{"compound": "tetragonal strontium iron titanium oxide Sr3FeTiO7", "space_group": "No. 107", "method": "r2SCAN+U", "remark": "the magnetic order is undecided", "net magnetic moment μ [μ_B/atom]": 0.33}
{"compound": "La2Au3Al4Ge", "space_group": "P4mm", "method": "r²SCAN", "net magnetic moment μ [μ_B/atom]": 0.00}
{"compound": "orthorhombic platinum selenide Pt2Se3", "space_group": "No. 59", "method": "optB86b-vdW", "net magnetic moment μ [μ_B/atom]": 0.00}
{"compound": "orthorhombic iron nickel boride FeNi2B", "space_group": "No. 62", "method": "r²SCAN", "net magnetic moment μ [μ_B/atom]": 0.82}